Relaxed structures from a DFT study of the reaction O-ZnMe* + H2O → O-Zn(OH)* + CH4 (co-reactant's ligand exchange; following O-H* + ZnMe2 → O-ZnMe* + CH4; the grafted Zn is bonded to two O of the surface) on amorphous InGaZnO4 with 6.9 OH per nm²

They can include metastable forms, forms that only their symmetry keeps from distorting, and reference structures, such as a clean host or a free molecule. Many lattices were held, and may come from another functional. Learned potentials proposed many of the starting structures, and made any amorphous part.

A slab (1 C, 12 Ga, 16 H, 12 In, 55 O and 13 Zn atoms), relaxed in r2SCAN+rVV10 with the first 49 atoms held:
109
Lattice="10.829 0 0 0.3179 10.7511 0 0 0 27.5" pbc="T T F"
H 6.159 1.301 6.038
H 9.985 6.903 6
O 6.706 1.677 6.732
H 1.832 8.44 6.737
O 10.09 6.826 6.95
O 8.868 9.608 7.05
H 6.772 5.285 7.134
O 2.513 8.651 7.381
H 3.297 10.146 7.561
Zn 3.717 7.121 7.902
Zn 6.086 3.032 8.03
O 6.423 4.947 7.963
O 2.601 5.678 8.016
In 7.698 0.346 8.124
Zn 0.766 6.134 8.088
Ga 9.493 8.29 8.071
O 3.888 10.652 8.162
O 5.386 7.717 8.442
O 4.489 2.702 9.114
O 0.259 7.92 9.051
O 1.716 3.176 9.243
Zn 1.709 9.127 9.236
Ga 4.83 9.322 9.173
O 7.258 2.042 9.269
In 2.622 1.39 9.402
H 9.552 5.044 9.396
O 10.501 5.272 9.447
O 8.415 7.617 9.45
O 6.345 10.305 9.376
In 3.377 4.463 9.578
In 6.727 6.307 9.645
O 9.246 10.39 9.787
O 0.994 0.127 9.881
O 3.435 8.628 10.243
In 5.629 1.426 10.6
O 8.09 4.944 10.619
O 4.987 5.459 10.582
Ga 10.218 0.599 10.681
O 9.913 2.411 10.734
Zn 8.079 2.971 10.749
In 10.23 7.105 10.838
In 7.68 9.351 10.783
In 0.573 3.853 10.89
O 3.678 0.929 11.12
O 2.184 5.177 11.183
Zn 4.381 7.154 11.381
O 6.286 7.765 11.385
O 6.467 2.804 11.964
Zn 2.419 8.978 11.968
O 0.563 8.507 11.887
O 6.581 0.069 11.982
O 1.532 2.316 12.093
O 10.398 5.539 12.214
Zn 5.664 4.572 12.298
Ga 8.674 4.974 12.443
O 9.957 0.343 12.535
O 8.765 8.316 12.464
Ga 2.893 1.197 12.877
O 3.305 7.325 12.913
Ga 7.106 7.544 13.085
Ga 10.284 9.335 13.109
O 8.901 3.282 13.195
O 7.171 5.711 13.225
In 2.298 5.444 13.269
O 3.019 10.113 13.345
In 10.769 2.176 13.456
In 6.549 1.265 13.605
O 4.255 4.614 13.67
O 4.455 1.644 13.893
O 6.001 8.475 14.216
Zn 4.088 8.626 14.172
O 0.963 4.07 14.412
O 1.654 1.384 14.507
Ga 4.715 3.24 14.782
O 1.219 6.649 14.78
O 10.808 9.62 14.866
O 6.594 2.946 15.031
Ga 8.396 3.36 15.002
O 7.444 0.045 15.081
Zn 1.894 10.331 15.223
H 1.783 7.285 15.274
O 9.742 2.133 15.468
O 9.103 4.987 15.473
Ga 0.193 5.303 15.65
O 8.384 7.94 15.551
Ga 7.014 9.197 15.593
Zn 9.245 0.321 15.768
O 2.899 8.692 15.76
In 1.46 2.618 16.164
O 3.616 3.198 16.304
Zn 10.27 8.418 16.29
Ga 8.444 6.368 16.519
H 3.399 8.776 16.582
H 3.715 3.964 16.882
O 1.396 0.694 17.039
O 10.292 6.644 17.035
O 0.851 4.342 17.143
O 5.992 9.107 17.101
O 9.97 10.045 17.397
H 0.641 0.441 17.589
O 7.094 5.979 17.623
H 5.911 9.953 17.551
H 6.579 6.782 17.784
H 9.321 9.984 18.104
Zn 0.237 5.435 18.554
C 10.847 5.877 20.406
H 9.807 6.163 20.586
H 0.655 6.725 20.671
H 0.267 5.04 21.06

A slab (12 Ga, 14 H, 12 In, 56 O and 13 Zn atoms), relaxed in r2SCAN+rVV10 with the first 49 atoms held:
107
Lattice="10.829 0 0 0.3179 10.7511 0 0 0 27.5" pbc="T T F"
H 6.159 1.301 6.038
H 9.985 6.903 6
O 6.706 1.677 6.732
H 1.832 8.44 6.737
O 10.09 6.826 6.95
O 8.868 9.608 7.05
H 6.772 5.285 7.134
O 2.513 8.651 7.381
H 3.297 10.146 7.561
Zn 3.717 7.121 7.902
Zn 6.086 3.032 8.03
O 6.423 4.947 7.963
O 2.601 5.678 8.016
In 7.698 0.346 8.124
Zn 0.766 6.134 8.088
Ga 9.493 8.29 8.071
O 3.888 10.652 8.162
O 5.386 7.717 8.442
O 4.489 2.702 9.114
O 0.259 7.92 9.051
O 1.716 3.176 9.243
Zn 1.709 9.127 9.236
Ga 4.83 9.322 9.173
O 7.258 2.042 9.269
In 2.622 1.39 9.402
H 9.552 5.044 9.396
O 10.501 5.272 9.447
O 8.415 7.617 9.45
O 6.345 10.305 9.376
In 3.377 4.463 9.578
In 6.727 6.307 9.645
O 9.246 10.39 9.787
O 0.994 0.127 9.881
O 3.435 8.628 10.243
In 5.629 1.426 10.6
O 8.09 4.944 10.619
O 4.987 5.459 10.582
Ga 10.218 0.599 10.681
O 9.913 2.411 10.734
Zn 8.079 2.971 10.749
In 10.23 7.105 10.838
In 7.68 9.351 10.783
In 0.573 3.853 10.89
O 3.678 0.929 11.12
O 2.184 5.177 11.183
Zn 4.381 7.154 11.381
O 6.286 7.765 11.385
O 6.467 2.804 11.964
Zn 2.419 8.978 11.968
O 0.564 8.506 11.888
O 6.579 0.069 11.983
O 1.532 2.315 12.092
O 10.398 5.538 12.215
Zn 5.665 4.572 12.298
Ga 8.673 4.976 12.442
O 9.957 0.343 12.534
O 8.766 8.317 12.459
Ga 2.893 1.197 12.876
O 3.305 7.325 12.914
Ga 7.108 7.546 13.087
Ga 10.283 9.334 13.107
O 8.902 3.282 13.193
O 7.171 5.713 13.225
In 2.297 5.446 13.268
O 3.02 10.113 13.345
In 10.77 2.175 13.455
In 6.543 1.261 13.607
O 4.253 4.615 13.668
O 4.453 1.648 13.892
O 6.002 8.482 14.216
Zn 4.088 8.624 14.174
O 0.965 4.067 14.409
O 1.655 1.386 14.506
Ga 4.715 3.245 14.782
O 1.206 6.65 14.779
O 10.808 9.624 14.863
O 6.594 2.946 15.03
Ga 8.394 3.356 14.999
O 7.441 0.047 15.087
Zn 1.891 10.332 15.22
H 1.771 7.287 15.271
O 9.743 2.136 15.467
O 9.101 4.986 15.47
O 8.401 7.933 15.506
Ga 0.184 5.297 15.637
Ga 7.028 9.191 15.592
Zn 9.246 0.326 15.769
O 2.883 8.683 15.752
In 1.468 2.619 16.164
O 3.619 3.194 16.305
Zn 10.265 8.421 16.282
Ga 8.426 6.373 16.496
H 3.361 8.75 16.588
H 3.748 3.927 16.919
O 1.401 0.695 17.032
O 10.272 6.649 17.043
O 0.849 4.348 17.134
O 6.047 9.037 17.119
O 9.958 10.04 17.392
H 0.666 0.445 17.609
O 7.042 6.016 17.564
H 5.981 9.852 17.626
H 6.556 6.838 17.726
H 9.313 9.988 18.103
Zn 0.278 5.489 18.505
O 0.328 5.821 20.256
H 10.595 6.563 20.496

A slab (12 Ga, 14 H, 12 In, 56 O and 13 Zn atoms), relaxed in r2SCAN+rVV10 with the first 49 atoms held:
107
Lattice="10.829 0 0 0.3179 10.7511 0 0 0 27.5" pbc="T T F"
H 6.159 1.301 6.038
H 9.985 6.903 6
O 6.706 1.677 6.732
H 1.832 8.44 6.737
O 10.09 6.826 6.95
O 8.868 9.608 7.05
H 6.772 5.285 7.134
O 2.513 8.651 7.381
H 3.297 10.146 7.561
Zn 3.717 7.121 7.902
Zn 6.086 3.032 8.03
O 6.423 4.947 7.963
O 2.601 5.678 8.016
In 7.698 0.346 8.124
Zn 0.766 6.134 8.088
Ga 9.493 8.29 8.071
O 3.888 10.652 8.162
O 5.386 7.717 8.442
O 4.489 2.702 9.114
O 0.259 7.92 9.051
O 1.716 3.176 9.243
Zn 1.709 9.127 9.236
Ga 4.83 9.322 9.173
O 7.258 2.042 9.269
In 2.622 1.39 9.402
H 9.552 5.044 9.396
O 10.501 5.272 9.447
O 8.415 7.617 9.45
O 6.345 10.305 9.376
In 3.377 4.463 9.578
In 6.727 6.307 9.645
O 9.246 10.39 9.787
O 0.994 0.127 9.881
O 3.435 8.628 10.243
In 5.629 1.426 10.6
O 8.09 4.944 10.619
O 4.987 5.459 10.582
Ga 10.218 0.599 10.681
O 9.913 2.411 10.734
Zn 8.079 2.971 10.749
In 10.23 7.105 10.838
In 7.68 9.351 10.783
In 0.573 3.853 10.89
O 3.678 0.929 11.12
O 2.184 5.177 11.183
Zn 4.381 7.154 11.381
O 6.286 7.765 11.385
O 6.467 2.804 11.964
Zn 2.419 8.978 11.968
O 0.564 8.506 11.888
O 6.58 0.069 11.983
O 1.531 2.317 12.094
O 10.398 5.537 12.215
Zn 5.666 4.572 12.297
Ga 8.673 4.975 12.443
O 9.955 0.342 12.534
O 8.766 8.316 12.459
Ga 2.891 1.196 12.876
O 3.306 7.326 12.913
Ga 7.108 7.546 13.086
Ga 10.283 9.334 13.109
O 8.901 3.281 13.193
O 7.171 5.713 13.224
In 2.3 5.444 13.267
O 3.021 10.113 13.345
In 10.767 2.173 13.454
In 6.542 1.26 13.608
O 4.254 4.614 13.667
O 4.452 1.647 13.893
O 6.002 8.482 14.214
Zn 4.088 8.625 14.174
O 0.966 4.064 14.415
O 1.651 1.383 14.504
Ga 4.714 3.243 14.781
O 1.215 6.647 14.774
O 10.806 9.626 14.864
O 6.592 2.945 15.03
Ga 8.392 3.357 14.999
O 7.436 0.048 15.093
Zn 1.892 10.332 15.223
H 1.776 7.288 15.265
O 9.741 2.135 15.469
O 9.101 4.986 15.465
O 8.4 7.941 15.517
Ga 0.185 5.301 15.635
Ga 7.021 9.19 15.595
Zn 9.24 0.325 15.774
O 2.885 8.685 15.752
In 1.461 2.618 16.161
O 3.612 3.199 16.302
Zn 10.269 8.426 16.29
Ga 8.43 6.374 16.496
H 3.37 8.754 16.584
H 3.732 3.947 16.899
O 1.407 0.699 17.038
O 10.28 6.648 17.023
O 0.844 4.348 17.142
O 6.014 9.038 17.105
O 9.981 10.047 17.393
O 7.041 5.994 17.549
H 0.659 0.439 17.596
H 5.971 9.844 17.628
H 6.557 6.814 17.73
H 9.373 9.985 18.136
Zn 0.263 5.493 18.497
O 10.917 6.131 20.151
H 0.373 5.516 20.832

A slab (12 Ga, 14 H, 12 In, 56 O and 13 Zn atoms), relaxed in r2SCAN+rVV10 with the first 49 atoms held:
107
Lattice="10.829 0 0 0.3179 10.7511 0 0 0 27.5" pbc="T T F"
H 6.159 1.301 6.038
H 9.985 6.903 6
O 6.706 1.677 6.732
H 1.832 8.44 6.737
O 10.09 6.826 6.95
O 8.868 9.608 7.05
H 6.772 5.285 7.134
O 2.513 8.651 7.381
H 3.297 10.146 7.561
Zn 3.717 7.121 7.902
Zn 6.086 3.032 8.03
O 6.423 4.947 7.963
O 2.601 5.678 8.016
In 7.698 0.346 8.124
Zn 0.766 6.134 8.088
Ga 9.493 8.29 8.071
O 3.888 10.652 8.162
O 5.386 7.717 8.442
O 4.489 2.702 9.114
O 0.259 7.92 9.051
O 1.716 3.176 9.243
Zn 1.709 9.127 9.236
Ga 4.83 9.322 9.173
O 7.258 2.042 9.269
In 2.622 1.39 9.402
H 9.552 5.044 9.396
O 10.501 5.272 9.447
O 8.415 7.617 9.45
O 6.345 10.305 9.376
In 3.377 4.463 9.578
In 6.727 6.307 9.645
O 9.246 10.39 9.787
O 0.994 0.127 9.881
O 3.435 8.628 10.243
In 5.629 1.426 10.6
O 8.09 4.944 10.619
O 4.987 5.459 10.582
Ga 10.218 0.599 10.681
O 9.913 2.411 10.734
Zn 8.079 2.971 10.749
In 10.23 7.105 10.838
In 7.68 9.351 10.783
In 0.573 3.853 10.89
O 3.678 0.929 11.12
O 2.184 5.177 11.183
Zn 4.381 7.154 11.381
O 6.286 7.765 11.385
O 6.467 2.804 11.964
Zn 2.419 8.978 11.968
O 0.558 8.509 11.892
O 6.578 0.068 11.982
O 1.533 2.317 12.093
O 10.399 5.539 12.213
Zn 5.666 4.57 12.297
Ga 8.675 4.976 12.443
O 9.957 0.341 12.537
O 8.758 8.313 12.489
Ga 2.893 1.194 12.878
O 3.309 7.327 12.912
Ga 7.09 7.541 13.075
Ga 10.283 9.335 13.121
O 8.9 3.283 13.194
O 7.17 5.71 13.223
In 2.308 5.444 13.268
O 3.025 10.111 13.341
In 10.767 2.177 13.454
In 6.554 1.266 13.606
O 4.261 4.617 13.671
O 4.458 1.646 13.893
O 6.006 8.444 14.234
Zn 4.087 8.624 14.181
O 0.973 4.065 14.411
O 1.643 1.372 14.502
Ga 4.722 3.242 14.781
O 1.235 6.647 14.776
O 10.785 9.607 14.887
O 6.602 2.951 15.029
Ga 8.401 3.384 15.004
O 7.449 0.032 15.068
Zn 1.891 10.324 15.234
H 1.783 7.292 15.274
O 9.113 5.033 15.426
O 9.742 2.151 15.473
Ga 0.199 5.311 15.631
Ga 6.94 9.234 15.634
Zn 9.235 0.336 15.766
O 8.307 7.996 15.816
O 2.896 8.692 15.763
In 1.462 2.614 16.157
O 3.617 3.197 16.3
Zn 10.234 8.464 16.372
Ga 8.457 6.337 16.582
H 3.443 8.82 16.551
H 3.717 3.96 16.882
O 1.42 0.702 17.044
O 10.312 6.652 17.043
O 5.707 9.355 16.967
O 0.852 4.347 17.134
H 5.652 10.24 17.342
O 10.018 10.125 17.425
H 0.656 0.442 17.582
O 7.21 5.629 17.649
H 6.728 6.302 18.141
H 9.401 10.092 18.162
Zn 0.283 5.476 18.507
O 10.927 6.072 20.177
H 0.407 5.449 20.839

A slab (12 Ga, 14 H, 12 In, 56 O and 13 Zn atoms), relaxed in r2SCAN+rVV10 with the first 49 atoms held:
107
Lattice="10.829 0 0 0.3179 10.7511 0 0 0 27.5" pbc="T T F"
H 6.159 1.301 6.038
H 9.985 6.903 6
O 6.706 1.677 6.732
H 1.832 8.44 6.737
O 10.09 6.826 6.95
O 8.868 9.608 7.05
H 6.772 5.285 7.134
O 2.513 8.651 7.381
H 3.297 10.146 7.561
Zn 3.717 7.121 7.902
Zn 6.086 3.032 8.03
O 6.423 4.947 7.963
O 2.601 5.678 8.016
In 7.698 0.346 8.124
Zn 0.766 6.134 8.088
Ga 9.493 8.29 8.071
O 3.888 10.652 8.162
O 5.386 7.717 8.442
O 4.489 2.702 9.114
O 0.259 7.92 9.051
O 1.716 3.176 9.243
Zn 1.709 9.127 9.236
Ga 4.83 9.322 9.173
O 7.258 2.042 9.269
In 2.622 1.39 9.402
H 9.552 5.044 9.396
O 10.501 5.272 9.447
O 8.415 7.617 9.45
O 6.345 10.305 9.376
In 3.377 4.463 9.578
In 6.727 6.307 9.645
O 9.246 10.39 9.787
O 0.994 0.127 9.881
O 3.435 8.628 10.243
In 5.629 1.426 10.6
O 8.09 4.944 10.619
O 4.987 5.459 10.582
Ga 10.218 0.599 10.681
O 9.913 2.411 10.734
Zn 8.079 2.971 10.749
In 10.23 7.105 10.838
In 7.68 9.351 10.783
In 0.573 3.853 10.89
O 3.678 0.929 11.12
O 2.184 5.177 11.183
Zn 4.381 7.154 11.381
O 6.286 7.765 11.385
O 6.467 2.804 11.964
Zn 2.419 8.978 11.968
O 0.568 8.573 11.758
O 6.561 0.058 11.986
O 1.48 2.35 12.187
Zn 5.736 4.575 12.233
O 10.424 5.577 12.219
Ga 8.699 5.03 12.413
O 8.786 8.327 12.433
O 9.926 0.379 12.537
Ga 2.832 1.178 12.853
O 3.243 7.308 12.9
Ga 10.326 9.36 13.04
Ga 7.149 7.556 13.121
O 7.203 5.714 13.246
O 8.938 3.416 13.277
In 2.373 5.389 13.291
O 3.018 10.108 13.338
In 10.701 2.164 13.569
O 4.317 4.601 13.553
In 6.412 1.097 13.68
O 4.337 1.609 13.931
O 5.983 8.544 14.144
Zn 4.08 8.585 14.141
O 0.961 4.183 14.447
O 1.557 1.316 14.552
Ga 4.692 3.25 14.688
O 11.065 9.333 14.686
O 6.48 2.81 14.982
Ga 8.206 3.391 14.966
Zn 1.922 10.203 15.214
O 7.586 10.742 15.271
O 8.239 7.717 15.366
O 9.532 2.098 15.477
O 2.396 6.04 15.557
Ga 6.962 9.053 15.639
H 2.585 6.984 15.784
O 3.082 8.673 15.82
Ga 0.719 5.29 15.945
Zn 10.155 8.396 16.005
In 1.761 2.458 16.216
O 3.639 3.51 16.229
H 3.409 4.466 16.241
O 8.493 4.543 16.341
Zn 8.656 0.641 16.474
O 10.406 6.568 16.541
Ga 8.523 6.346 16.642
H 3.691 8.861 16.55
O 1.801 0.55 17.072
O 5.922 8.902 17.137
O 0.662 3.89 17.227
Zn 9.702 3.25 17.297
O 9.737 9.799 17.275
H 5.939 9.704 17.669
H 1.263 0.339 17.842
O 8.629 1.882 18.081
H 7.058 7.452 18.059
H 9.383 9.544 18.133
O 7.789 6.831 18.207
H 7.787 2.222 18.398

A slab (12 Ga, 14 H, 12 In, 56 O and 13 Zn atoms), relaxed in r2SCAN+rVV10 with the first 49 atoms held:
107
Lattice="10.829 0 0 0.3179 10.7511 0 0 0 27.5" pbc="T T F"
H 6.159 1.301 6.038
H 9.985 6.903 6
O 6.706 1.677 6.732
H 1.832 8.44 6.737
O 10.09 6.826 6.95
O 8.868 9.608 7.05
H 6.772 5.285 7.134
O 2.513 8.651 7.381
H 3.297 10.146 7.561
Zn 3.717 7.121 7.902
Zn 6.086 3.032 8.03
O 6.423 4.947 7.963
O 2.601 5.678 8.016
In 7.698 0.346 8.124
Zn 0.766 6.134 8.088
Ga 9.493 8.29 8.071
O 3.888 10.652 8.162
O 5.386 7.717 8.442
O 4.489 2.702 9.114
O 0.259 7.92 9.051
O 1.716 3.176 9.243
Zn 1.709 9.127 9.236
Ga 4.83 9.322 9.173
O 7.258 2.042 9.269
In 2.622 1.39 9.402
H 9.552 5.044 9.396
O 10.501 5.272 9.447
O 8.415 7.617 9.45
O 6.345 10.305 9.376
In 3.377 4.463 9.578
In 6.727 6.307 9.645
O 9.246 10.39 9.787
O 0.994 0.127 9.881
O 3.435 8.628 10.243
In 5.629 1.426 10.6
O 8.09 4.944 10.619
O 4.987 5.459 10.582
Ga 10.218 0.599 10.681
O 9.913 2.411 10.734
Zn 8.079 2.971 10.749
In 10.23 7.105 10.838
In 7.68 9.351 10.783
In 0.573 3.853 10.89
O 3.678 0.929 11.12
O 2.184 5.177 11.183
Zn 4.381 7.154 11.381
O 6.286 7.765 11.385
O 6.467 2.804 11.964
Zn 2.419 8.978 11.968
O 0.571 8.492 11.904
O 6.575 0.073 11.963
O 1.559 2.339 12.111
O 10.387 5.542 12.222
Zn 5.678 4.585 12.282
O 8.78 8.33 12.41
O 9.961 0.361 12.528
Ga 8.667 4.962 12.451
Ga 2.904 1.189 12.879
O 3.265 7.303 12.893
Ga 7.15 7.561 13.137
Ga 10.271 9.352 13.085
O 8.88 3.261 13.214
O 7.169 5.713 13.227
In 2.3 5.393 13.276
In 10.771 2.19 13.433
O 3.017 10.112 13.35
In 6.556 1.26 13.58
O 4.258 4.587 13.646
O 4.462 1.631 13.906
Zn 4.08 8.58 14.15
O 5.982 8.554 14.192
O 0.842 4.093 14.399
O 1.654 1.379 14.519
Ga 4.752 3.242 14.755
O 10.846 9.633 14.825
O 7.528 0.037 14.969
Ga 8.397 3.306 15.028
O 6.598 2.894 15.069
O 1.782 6.309 15.198
O 8.364 7.849 15.199
Zn 1.93 10.302 15.223
H 2.058 7.257 15.346
O 9.803 2.122 15.5
Ga 7.111 9.196 15.519
O 9.079 4.87 15.609
O 2.902 8.657 15.714
Zn 9.272 0.323 15.781
Ga 0.178 5.288 15.783
In 1.286 2.553 16.161
Zn 10.263 8.433 16.186
O 3.69 3.383 16.322
Ga 8.428 6.402 16.399
H 3.287 8.247 16.519
O 10.267 6.699 16.828
Zn 2.777 5.313 16.908
O 1.359 0.642 17.033
H 4.149 3.004 17.084
O 1.139 4.341 17.139
O 3.93 6.653 17.331
O 6.662 9.136 17.286
O 9.746 9.947 17.347
H 4.857 6.374 17.354
O 6.993 6.291 17.47
H 5.78 9.451 17.504
H 0.746 0.37 17.727
H 6.759 7.216 17.675
H 8.93 9.823 17.85

A slab (12 Ga, 14 H, 12 In, 56 O and 13 Zn atoms), relaxed in r2SCAN+rVV10 with the first 49 atoms held:
107
Lattice="10.829 0 0 0.3179 10.7511 0 0 0 27.5" pbc="T T F"
H 6.159 1.301 6.038
H 9.985 6.903 6
O 6.706 1.677 6.732
H 1.832 8.44 6.737
O 10.09 6.826 6.95
O 8.868 9.608 7.05
H 6.772 5.285 7.134
O 2.513 8.651 7.381
H 3.297 10.146 7.561
Zn 3.717 7.121 7.902
Zn 6.086 3.032 8.03
O 6.423 4.947 7.963
O 2.601 5.678 8.016
In 7.698 0.346 8.124
Zn 0.766 6.134 8.088
Ga 9.493 8.29 8.071
O 3.888 10.652 8.162
O 5.386 7.717 8.442
O 4.489 2.702 9.114
O 0.259 7.92 9.051
O 1.716 3.176 9.243
Zn 1.709 9.127 9.236
Ga 4.83 9.322 9.173
O 7.258 2.042 9.269
In 2.622 1.39 9.402
H 9.552 5.044 9.396
O 10.501 5.272 9.447
O 8.415 7.617 9.45
O 6.345 10.305 9.376
In 3.377 4.463 9.578
In 6.727 6.307 9.645
O 9.246 10.39 9.787
O 0.994 0.127 9.881
O 3.435 8.628 10.243
In 5.629 1.426 10.6
O 8.09 4.944 10.619
O 4.987 5.459 10.582
Ga 10.218 0.599 10.681
O 9.913 2.411 10.734
Zn 8.079 2.971 10.749
In 10.23 7.105 10.838
In 7.68 9.351 10.783
In 0.573 3.853 10.89
O 3.678 0.929 11.12
O 2.184 5.177 11.183
Zn 4.381 7.154 11.381
O 6.286 7.765 11.385
O 6.467 2.804 11.964
Zn 2.419 8.978 11.968
O 0.588 8.462 11.91
O 6.611 0.088 11.991
O 1.529 2.303 12.083
O 10.376 5.488 12.206
Zn 5.686 4.584 12.297
O 8.795 8.31 12.396
O 9.975 0.311 12.531
Ga 8.675 4.886 12.535
Ga 2.911 1.2 12.877
O 3.319 7.325 12.923
Ga 7.145 7.561 13.07
Ga 10.293 9.307 13.104
In 2.357 5.446 13.247
O 7.171 5.728 13.237
O 8.827 3.151 13.29
O 3.037 10.106 13.341
In 10.746 2.159 13.42
In 6.639 1.357 13.576
O 4.285 4.617 13.676
O 4.482 1.643 13.885
Zn 4.118 8.637 14.15
O 6.018 8.543 14.168
O 1.078 4.083 14.362
O 1.645 1.355 14.474
Ga 4.722 3.233 14.787
O 1.214 6.729 14.805
O 10.831 9.573 14.868
O 6.591 2.978 15.044
O 9.203 5.053 15.045
O 7.531 0.137 15.069
Ga 8.427 3.313 15.243
O 8.422 7.987 15.184
Zn 1.904 10.294 15.175
H 1.818 7.317 15.317
O 9.887 2.125 15.514
Ga 0.243 5.31 15.506
Ga 7.091 9.282 15.477
O 2.923 8.666 15.748
Zn 9.35 0.31 15.775
Ga 8.289 6.361 15.997
In 1.428 2.573 16.118
Zn 10.213 8.322 16.242
O 3.572 3.208 16.291
H 3.368 8.751 16.598
H 3.639 4.008 16.826
O 6.797 5.946 16.928
O 1.433 0.648 17.023
O 9.951 6.535 16.997
O 0.72 4.292 17.082
O 6.332 8.989 17.112
H 6.372 6.773 17.206
O 8.292 3.661 17.303
O 9.907 9.922 17.37
H 7.479 4.177 17.454
H 0.712 0.39 17.612
H 6.123 9.795 17.593
Zn 9.83 4.656 17.722
H 9.186 9.859 18.004
